Calculated properties

Formula	Symmetry	System	Method	Calculated widest band gap in the vicinity of the Fermi level [eV]	Calculated E_gap (HOMO-LUMO) [eV]
ordered Cd₀.₇₅Zn₀.₂₅Se	No. 215	S_Se center, sublattice concentration 1/16	PBE+D3(BJ)	0.763	0.763